Within r2SCAN+rVV10 with HSE06 band edges, Fm-3m Ir(111) on P-3m1 CaMg2Sb2(0001) (remark: this method failed a lab check: a barrier's change between two metals on one substrate) is found to have a barrier height Φ<sub>Bn</sub> of 0.299 eV and a barrier height Φ<sub>Bp</sub> of 0.876 eV.
the interface between TiAl and ZnTe(001) was studied in r2SCAN with HSE06 band edges (remark: this method failed a lab check: a barrier's change between two contacts on one III–V crystal; this method failed a lab check: a barrier's change between two nitrides or other such compounds on Si or Ge), where its barrier height Φ<sub>Bn</sub> equals 1.30 eV and its barrier height Φ<sub>Bp</sub> equals 0.657 eV.